DFT results

With GAM, we obtain for MnFe2CoNi8 [P4/mmm] a density of states within about 0.4 eV of the Fermi level of 0.802 states/eV per atom, a spin polarisation near the Fermi level of -62.14 % and a largest spin moment on one atom of 3.510 μB.